DFT results

According to DFT-PBE, MnHg2Ga2 [Fmmm] (-3.6% biaxial strain in the (001) plane, other dimensions held) (remark: not the ground state) has an electronic density of states near the Fermi level (within about 0.2 eV) of 0.481 states/eV per atom, a DOS spin polarization near E_F of -85.19 % and a maximum site-projected spin moment of 1.336 μ_B. At the MACE-MPA-0 (machine-learned potential) level, SrSn2As2 [R-3m] (-0.8% biaxial strain in the (0001) plane) (remark: without LO-TO splitting) shows an ω_max(Γ) of 179 cm-1. According to DFT-PBEsol, Ga₂AlN₃ [I4̄m2] has a ΔH_f of -0.82 eV atom⁻¹. According to DFT-PBEsol, MnPtFe₆ [P4/mmm] (remark: doubtful) has a mean atomic volume of 11.3 Å^3/atom.